Computed values

* NdMoO4Br in P-1, interstitial H atom: r2SCAN with HSE06 band edges unpaired electrons (charge +1) 0.00, unpaired electrons (charge 0) 1, unpaired electrons (charge -1) 0.00
* cubic silver(I) oxide in Pn-3m, Eu-on-Ag substitution: r2SCAN with HSE06 band edges (remark: further charges may be stable) transition level above valence band (+2/+1) 0.18 eV, transition level below conduction band (+2/+1) 0.96 eV, transition level above valence band (+1/0) 1.12 eV, transition level below conduction band (+1/0) 0.02 eV
* Ti0.238Hf0.762Te2 in P-3m1, randomly substituted solid solution: r2SCAN+rVV10 volume 30.1 Å³/atom
* SrGaSn in P63/mmc, (0001) surface, ending in half a plane of Sr over Sn: DFT (r2SCAN) surface energy 0.80 J/m2